Computed values

6-layer stack of BN in Ab Bc Ab Bc Ca Bc stacking, stacking listed bottom to top, anions in uppercase by HSE06 on r2SCAN+rVV10 geometries (remark: not checked against measurements) → contribution of layer 6 from the bottom to the valence band maximum 0.00 %, CB edge position (M point) vs. top vacuum level -0.994 eV, share of the CBM partial charge density in layer 1 from the bottom 0.00 %, share of the CBM partial charge density in layer 2 from the bottom 4 %, share of the CBM partial charge density in layer 3 from the bottom 15 %, share of the CBM partial charge density in layer 4 from the bottom 28 %